Simulation summary

At the r2SCAN level, the F_O-S_O complex in monoclinic HfO2 (P2_1/c) (charge -1, on the O site with 3 Hf at 2.04 to 2.14 Å, atom: Hf with 5 O at 2.12 to 2.21 Å, 1 F at 2.36 Å and 1 S at 2.36 Å, 2.2 Å from the defect) shows a Bader charge of Hf (ground state) of 2.20 e and a change in the Bader charge of Hf (from the perfect crystal) of -0.45 e.